First-principles data

## clean β-Si<sub>3</sub>N<sub>4</sub>(0001) slab, C atom (bonded to 2 H and 2 C; C-C 1.50 to 1.52 Å) of intact adsorbed Ru(EtCp)2, at a coverage of 0.67/nm²
r2SCAN on r2SCAN+rVV10 geometries results
remark: the surface is metastable, as it has a lower form; partly dissociated, with a bond stretched by over 18%
ground-state Bader charge of C: 0.07 e
net Bader charge of the core-ionized carbon atom, core-hole charge included: -1.11 e
Bader electron gain ΔN of the adsorbate in response to core ionization (overestimates the transferred charge): 0.27

## V_In near the interface of coherently strained In<sub>0.5</sub>Ga<sub>0.5</sub>As on InP(001), 6.7 Å deep in InP, measured from interface 1, 4-fold coordinated by P
HSE results
remark: one site in one model; the defect moves or rebonds away from this site
M<sub>tot</sub> (spin) for charge state 0: 1 Bohr magnetons
shortest distance between P atoms on opposite sides of the vacancy, charge state 0: 2.25 angstrom
largest Hirshfeld atomic magnetic moment, on In, in charge state 0: 0.23 Bohr magnetons

## HfF<sub>4</sub>(100) plus one HfF<sub>4</sub> unit, ligand transfer F* + Hacac → acac* + HF, which hands acac to the added Hf atom (originally bonded to 6 F), 1.52 nm² supercell
r2SCAN+rVV10 results
remark: this method missed its lab check on barriers; a higher saddle may lie on the way; a lower path may exist
intrinsic activation energy (relative to the adsorbed reactant): 1.79 eV
transition-state energy vs. reactants at infinite separation: -0.33 eV
barrier for the reverse step, starting from an intermediate: 1.33 eV

## HCOOH(ads) → HCOO(ads) + H(ads) on acetylacetonate-covered Ru(0001) (2.5 ligands/nm²), 1.59 nm² cell, acac: acetylacetonate
harmonic transition-state theory on RPBE//rev-vdW-DF2 results
remark: any barrier to entering the layer is left out
base-10 logarithm of the reaction probability per incident gas molecule at 300 °C, if not blocked by the layer: -9.6